Calculated properties

crystal & system & theory & remark & result \\
\hline
Si dangling bond (backed by two Si and one O) with added NH2 near the interface of La-doped HfO2/SiO2 on Si(001) & depth 0.4 Å in the Si, lower (001) face against SiO₂, interface 4 & r²SCAN & one site in one model; the site was built around H, so may be tight; a lower structure may be missing; its depth differs with its charge; not checked against measurements & passivation reaction energy (exothermic negative), exchanging atoms with N₂ and H₂ gas molecules, Fermi level at mid-gap of silicon -2.89 eV; energy change on passivation by NH₃, giving off 1/2 H₂, with the Fermi level at the centre of the silicon band gap (negative if energy is released) -1.90 eV \\
near-interface O vacancy with added NH, for a-SiO₂ on a-InGaZnO₄ & d_int = 6.4 Å (in a-InGaZnO₄, from interface #1) & HISS & one site in one model; a nearby site is lower; a lower state of another sort isn't counted; a lower structure may be missing; the passivant doesn't stay bonded at the defect; includes a wider rearrangement of the stack; an unsure charge correction; not checked against measurements & ΔE of passivation exchanging atoms with molecular N₂ and H₂ (negative means exothermic), EF = midgap of amorphous InGaZnO₄ -0.80 eV; NH₃ passivation energy with H₂ as by-product, negative when exothermic, Fermi level mid-gap in amorphous InGaZnO₄ 0.43 eV \\